Simulation summary

Crystal & Symmetry & Theory & Hydrostatic bulk modulus [GPa] \\
\hline
Bi4V2O11 & Cm & r²SCAN & 48.9 \\